Within SCAN+rVV10, Ba5SrS5O (space group Cm) (remark: doubtful: it includes the strain energy of another functional's geometry) is found to have an energy of mixing from Ba5SrO6 and Ba5SrS6 in the C2/m structure of 64.95 meV/atom.